In2GaPAs2 (space group P3m1) by MACE-MPA-0 (machine-learned potential) → formation energy -0.26 eV atom⁻¹
monoclinic BiSbSe2Cl2 (space group P2_1/m) by PBE+D3(BJ) → formation energy -0.65 eV atom⁻¹
monoclinic W2Nb2SeTe7 (space group Pm) by optB88-vdW → formation energy -0.26 eV atom⁻¹
monoclinic TaNbP2 (space group Pm) by DFT (PBEsol) → formation energy -0.45 eV atom⁻¹